We ran DFT-r2SCAN on BaSrTi2O6 (Fm-3m) (+1.5% biaxial strain in the (001) plane, other dimensions held) and found that its strain energy per atom is 6.800 meV/atom and its average in-plane stress (tensile positive) is 6.059 GPa.
We ran PET-OMAD-S (machine-learned potential) on Al2 Ga1 In1 P4 (P-42m) (uniaxial strain ∥ [001]: -3.6%) and found that its strain energy per atom is 5.559 meV/atom and its uniaxial tensile stress (negative in compression) is -2.250 GPa.
When Li1 S3 Sn1 (P4mm) is calculated with DFT-PBE, the N(E) within ~0.2 eV of E_F is 0.339 states/eV per atom.
We ran DFT-PBEsol on La8 N4 O3 Se3 (Pm) and found that its calculated bandgap energy is 0.9 eV.